First-principles data

Cd4SeS3 [P-43m] by Stillinger-Weber (force field) -> CdS–CdSe mixing energy (F4̄3m endmembers as reference) 4.061 meV/atom